Calculations on a ferroelectric o-phase (Pca21) Hf0.5Zr0.5O2 (001) layer between two grounded Mo (110) contacts (8 cation planes thick, ordered alloy, bcc Mo strained to fit the film, abrupt single-domain model, polarization counted from cubic fluorite, with V in place of all the outermost cations and 1/2 O added for each outermost cation at its top interface, polarized away from the top interface) with r2SCAN+rVV10 (remark: not checked against measurements; sensitive to spin) yield a D-field in the middle of the film of 46.2 μC cm⁻².